{"formula": "W5Ge4Si6", "sg": "Cm", "case": "+2% biaxial strain in the (001) plane, other dimensions held", "xc": "r2SCAN", "near-Fermi-level density of states (DOS, window half-width ≈ 0.4 eV) [states/eV per atom]": 0.152}
{"formula": "alpha-Ge", "xc": "PW91", "near-Fermi-level density of states (DOS, window half-width ≈ 0.2 eV) [states/eV per atom]": 0.015}
{"formula": "h-BN", "xc": "rev-vdW-DF2", "remark": "doubtful", "hole conductivity effective mass (directional harmonic mean) [m_0]": 0.981}
{"formula": "Mg3SnO4", "sg": "Pm-3m", "xc": "SevenNet-0 (machine-learned potential)", "minimum optical phonon frequency ω_min at the Γ point (imaginary modes negative) [1/cm]": -83.10}
{"formula": "Ga4Al2PAs5", "sg": "Cm", "case": "+3% biaxial strain in the (100) plane", "xc": "PBEsol", "a-axis length [Å]": 20.49, "length of lattice vector b [Å]": 4.106, "lattice parameter c [Å]": 7.100, "density ρ [g/cm^3]": 4.375, "average nearest-neighbor distance [Å]": 2.440, "distance from aluminum to the closest atom in its first coordination shell [Å]": 2.382}
{"formula": "tin lead sulfide (Sn3PbS4)", "sg": "Pm-3m, no. 221", "case": "at the lattice parameters of Sn3PbSe4", "xc": "B3PW91", "theoretical bandgap [eV]": 0.00}
{"formula": "In4Sb3N", "sg": "P-43m, no. 215", "xc": "r2SCAN", "near-Fermi-level density of states (DOS, window half-width ≈ 0.2 eV) [states/eV per atom]": 0.365}
{"formula": "YSc2GaN4", "sg": "I4/mmm", "case": "on the lattice of YSc2InN4", "xc": "revPBE", "theoretical bandgap [eV]": 0.69}
{"formula": "lead chloride (PbCl2)", "case": "two-dimensional (2D) nanosheet, isotropic in-plane strain of +3%", "xc": "PBE", "ionization potential [eV]": 7.43}
{"formula": "Sr3MnO4F", "sg": "Cc, no. 9", "xc": "r2SCAN", "largest local magnetic moment (spin contribution) [Bohr magnetons]": 3.530}
{"formula": "niobium tungsten sulfide (NbWS4)", "sg": "P-6m2, no. 187", "case": "(0001)-plane biaxial strain: -0.5%", "xc": "GFN1-xTB (tight binding)", "near-Fermi-level density of states (DOS, window half-width ≈ 0.2 eV) [states/eV per atom]": 0.727, "E_strain [meV atom⁻¹]": 0.389, "half-trace of the in-plane stress tensor (compression negative) [GPa]": -0.967}
{"formula": "Y3BAs4", "sg": "P3m1", "case": "at 8 GPa", "xc": "HSE06@PBE", "theoretical bandgap [eV]": 0.88}
{"formula": "Co3Ni4Cu3 intermetallic", "sg": "P3m1, no. 156", "case": "(0001)-plane biaxial strain: -3%", "xc": "vdW-DF", "near-Fermi-level density of states (DOS, window half-width ≈ 0.2 eV) [states/eV per atom]": 0.882, "electron spin polarization in an energy window around EF [%]": -56.94, "largest local magnetic moment (spin contribution) [Bohr magnetons]": 1.580}
{"formula": "ordered PtSSe0.5Te0.5", "sg": "P3m1, no. 156", "xc": "optB86b-vdW", "near-Fermi-level density of states (DOS, window half-width ≈ 0.4 eV) [states/eV per atom]": 0.562}
{"formula": "calcium copper oxide (CaCu2O2)", "sg": "I41/amd, no. 141", "case": "strained +2.25% in shear between [110] and [001]", "xc": "PBE", "remark": "doubtful: the cell may not be fully relaxed", "distance from calcium to the closest atom in its first coordination shell [Å]": 2.274, "distance from calcium to the furthest atom in its first coordination sphere [Å]": 2.274}
{"formula": "titanium oxide (Ti2O3)", "sg": "R-3c, no. 167", "case": "at the lattice parameters of In2O3", "xc": "PBEsol", "average nearest-neighbor distance [Å]": 2.038, "mean Ti-site bond distance (CN = 6) [Å]": 2.164}
{"formula": "ordered Cd0.5Zn0.5Te", "sg": "R3m, no. 160", "xc": "PBE0@PBE", "theoretical bandgap [eV]": 2.25}
{"formula": "Pb2SbI", "sg": "P3m1, no. 156", "xc": "SCAN", "formation energy per atom [eV atom⁻¹]": -0.28}
{"formula": "Mn3NiAs2O9", "sg": "C2, no. 5", "xc": "r2SCAN", "net magnetization [μB per atom]": 0.00}
{"formula": "Ta2Nb4AsP5", "sg": "Imm2, no. 44", "xc": "PBEsol", "theoretical bandgap [eV]": 0.00}
{"formula": "zinc phosphide (ZnP4)", "sg": "P21/c, no. 14", "xc": "LDA", "theoretical bandgap [eV]": 0.00}
{"formula": "scandium bismuth oxide (ScBiO3)", "sg": "R32, no. 155", "xc": "LDA", "electron effective mass m* [m_0]": 2.49}
{"formula": "strontium hafnium titanium oxide (Sr3HfTi2O9)", "sg": "P4/mmm, no. 123", "xc": "PBEsol", "remark": "doubtful: it includes the strain energy of another functional's geometry", "formation energy per atom [eV atom⁻¹]": -3.34}
{"formula": "ordered In0.5Ga0.5Sb", "sg": "P3m1, no. 156", "case": "(0001)-plane biaxial strain: +1%", "xc": "PBEsol", "minimum optical phonon frequency ω_min at the Γ point (imaginary modes negative) [1/cm]": 31.01}
{"formula": "lanthanum tin germanide (LaSn2Ge2)", "sg": "P-3m1, no. 164", "xc": "LAK", "near-Fermi-level density of states (DOS, window half-width ≈ 0.2 eV) [states/eV per atom]": 0.513}
{"formula": "zinc blende Si0.5Ge0.5", "case": "(001)-plane biaxial strain: +0.8%", "xc": "PBEsol", "density ρ [g/cm^3]": 3.899, "average nearest-neighbor distance [Å]": 2.406, "distance from germanium to the closest atom in its first coordination shell [Å]": 2.406, "distance from germanium to the furthest atom in its first coordination sphere [Å]": 2.406, "strain component in the direction normal to (001) [%]": -0.607}
{"formula": "LiAlHf2O6", "sg": "Pmm2", "xc": "r2SCAN", "density ρ [g/cm^3]": 6.461, "average nearest-neighbor distance [Å]": 1.959, "a-axis length [Å]": 3.417, "length of lattice vector b [Å]": 9.183, "lattice parameter c [Å]": 3.987, "mean Hf-site bond distance (CN = 4) [Å]": 2.009}
{"formula": "tantalum niobium molybdenum phosphide (TaNbMoP3)", "sg": "R3, no. 146", "xc": "PBEsol", "remark": "without LO-TO splitting", "highest Γ-point phonon frequency [1/cm]": 396}
{"formula": "rock salt PbS", "case": "under uniaxial strain of +3% in the [110] direction, other dimensions fixed", "experiment": "unstrained PbS (rocksalt, Fm-3m): smallest direct gap = 0.41 eV (300 K, direct)", "xc": "PBEsol", "theoretical Eg^dir [eV]": 0.268}
{"formula": "CsSnBrCl2", "sg": "P4/mmm, no. 123", "xc": "PBEsol", "volume [A^3/atom]": 35.1}
{"formula": "Zr6TiGeO16", "sg": "C2, no. 5", "xc": "SevenNet-l3i5+D3(BJ) (machine-learned potential)", "volume [A^3/atom]": 11.2}
{"formula": "SnS2", "case": "sheet", "xc": "PBEsol", "electron affinity χ [eV]": 5.24}